DFT results

AuSn (space group R-3m)
functional: WC
density of states within about 0.2 eV of the Fermi level: 0.434 states/eV per atom
mean Fermi velocity: 13.30 10⁵ m/s

AgAl7 (space group Cmmm)
functional: BEEF-vdW
remark: doubtful
density of states within about 0.2 eV of the Fermi level: 0.336 states/eV per atom

anti-NiAs-type RhB
functional: revTPSS
density of states within about 0.2 eV of the Fermi level: 0.131 states/eV per atom

Hf<sub>3</sub>TaN<sub>4</sub> (space group Pmm2), +0.75% uniaxial strain parallel to [100]
functional: HSE06
density of states within about 0.2 eV of the Fermi level: 0.270 states/eV per atom

MgZr<sub>3</sub> (space group P-6m2)
functional: LDA
density of states within about 0.2 eV of the Fermi level: 0.877 states/eV per atom
mean Fermi velocity: 3.440 10⁵ m/s

SnGe (space group P6<sub>3</sub>mc), +1% strain along [0001], no Poisson relaxation
functional: HSEsol
density of states within about 0.2 eV of the Fermi level: 0.008 states/eV per atom

Y<sub>4</sub>Ga<sub>2</sub>Al (space group R-3m), cell parameters taken from Ca<sub>4</sub>Ga<sub>2</sub>Al
functional: PBEsol
density of states within about 0.2 eV of the Fermi level: 0.932 states/eV per atom

BiTe (space group Fm-3m), cell parameters taken from InTe
functional: r2SCAN
density of states within about 0.2 eV of the Fermi level: 0.660 states/eV per atom
mean Fermi velocity: 13.54 10⁵ m/s

Y<sub>2</sub>Ru<sub>2</sub>Zn (space group Immm), shear strain of +1.2% between the [010] and [100] directions
functional: PBEsol
density of states within about 0.2 eV of the Fermi level: 0.847 states/eV per atom
energy relative to the unstrained cell: 0.381 meV/atom
shear stress: 0.535 GPa

W2Ta3 (space group C2/m)
functional: HSE06
density of states within about 0.2 eV of the Fermi level: 0.674 states/eV per atom
shear modulus (Hill average): 74.07 GPa
Young's modulus (Hill average): 202.0 GPa
Poisson's ratio (Hill average): 0.364
longitudinal speed of sound in a polycrystal: 4.415 km/s
transverse speed of sound in a polycrystal: 2.042 km/s
measured: Ta0.6W0.4 (alloy, Im-3m): Young's modulus 290 GPa (polycrystal, powder metallurgy, read from smoothed curve)

RuPdGa<sub>2</sub> (space group P4/mmm)
functional: PBEsol
density of states within about 0.2 eV of the Fermi level: 0.355 states/eV per atom
shear modulus (Hill average): 69.72 GPa
Young's modulus (Hill average): 187.2 GPa
elastic constant C11: 300.1 GPa
elastic constant C12: 131.7 GPa
elastic constant C13: 162.0 GPa

Ti<sub>2</sub>SiGe (space group Pmmm)
functional: BEEF-vdW
density of states within about 0.2 eV of the Fermi level: 0.605 states/eV per atom
mean Fermi velocity: 3.588 10⁵ m/s
Drude plasma energy (mean over directions): 4.681 eV
resistivity times mean free path, ρλ (mean over directions): 11.49 10⁻¹⁶ Ω m²

YCd<sub>2</sub> (space group P6/mmm)
functional: LDA
density of states within about 0.2 eV of the Fermi level: 0.660 states/eV per atom
mean Fermi velocity: 5.572 10⁵ m/s

V<sub>3</sub>CN<sub>2</sub> (space group Amm2), cell parameters taken from Ta<sub>3</sub>CN<sub>2</sub>
functional: HSE06
density of states within about 0.2 eV of the Fermi level: 0.214 states/eV per atom

TiRh3In2 (space group P4/mmm)
functional: TM
density of states within about 0.2 eV of the Fermi level: 0.475 states/eV per atom

Sr2Ag2Al (space group Immm)
functional: HSE12s
density of states within about 0.2 eV of the Fermi level: 0.472 states/eV per atom

CsRb<sub>3</sub>K<sub>2</sub>As<sub>2</sub> (space group P3m1), -1% uniaxial strain parallel to [0001]
functional: PBEsol
density of states within about 0.2 eV of the Fermi level: 0.501 states/eV per atom
energy relative to the unstrained cell: 0.298 meV/atom
uniaxial stress, positive in tension: -0.242 GPa

NbZrTa2Si2 (space group Fmm2), on the lattice of HfZrTa2Si2
functional: PBEsol
density of states within about 0.2 eV of the Fermi level: 0.643 states/eV per atom
Drude plasma energy (mean over directions): 3.865 eV
resistivity times mean free path, ρλ (mean over directions): 13.36 10⁻¹⁶ Ω m²

Zr<sub>3</sub>S<sub>5</sub>Te (space group P3m1), under 6 GPa
functional: r2SCAN+D3(BJ)
density of states within about 0.2 eV of the Fermi level: 0.200 states/eV per atom

CoWP<sub>2</sub> (space group P6<sub>3</sub>/mmc)
functional: r2SCAN+rVV10
density of states within about 0.2 eV of the Fermi level: 0.455 states/eV per atom

α-Ti (space group P6<sub>3</sub>/mmc), -0.8% uniaxial strain parallel to [1-100]
functional: vdW-DF3-opt2
density of states within about 0.2 eV of the Fermi level: 1.142 states/eV per atom
mean Fermi velocity: 2.677 10⁵ m/s
energy relative to the unstrained cell: 0.530 meV/atom
uniaxial stress, positive in tension: -1.111 GPa

TaNbWMo (space group I4/mmm), under biaxial strain of -1.5% in the (001) plane, other dimensions fixed
functional: optPBE-vdW
density of states within about 0.2 eV of the Fermi level: 0.606 states/eV per atom
energy relative to the unstrained cell: 13.88 meV/atom
mean in-plane stress, positive in tension: -8.607 GPa

HfSn<sub>2</sub>Se<sub>6</sub> (space group R-3), +3.6% uniaxial strain parallel to [11-20]
functional: rVV10
density of states within about 0.2 eV of the Fermi level: 0.361 states/eV per atom
energy relative to the unstrained cell: 6.833 meV/atom
uniaxial stress, positive in tension: 2.181 GPa

AgCu<sub>2</sub>Cl<sub>4</sub> (space group I-4)
functional: GFN1-xTB (tight binding)
density of states within about 0.2 eV of the Fermi level: 2.399 states/eV per atom
shear modulus (Hill average): 4.88 GPa
Young's modulus (Hill average): 13.39 GPa
elastic constant C11: 20.72 GPa
elastic constant C12: 15.74 GPa
elastic constant C13: 15.23 GPa